Simulation summary

KSmS2 [R-3m] by HSE06 => ΔE<sub>f</sub> -2.07 eV/atom
trigonal BaTa<sub>2</sub>O<sub>6</sub> [P-31m] by r2SCANh => ΔE<sub>f</sub> -3.28 eV/atom
hexagonal FeCoAs [P-62m] by r2SCAN => ΔE<sub>f</sub> -0.04 eV/atom
NdAgAs2 [P4/nmm] by r2SCAN => ΔE<sub>f</sub> -0.90 eV/atom
rhombohedral NdBiO<sub>3</sub> [R3c] by HSE06 => ΔE<sub>f</sub> -2.25 eV/atom
Sr3Pd3In [Cmcm] by r2SCAN => ΔE<sub>f</sub> -0.65 eV/atom
monoclinic Ti<sub>5</sub>O<sub>2</sub> [C2/c] by r2SCAN => ΔE<sub>f</sub> -1.72 eV/atom
Cu2ZrSe3 [C2/m] by r2SCAN+rVV10 => ΔE<sub>f</sub> -0.88 eV/atom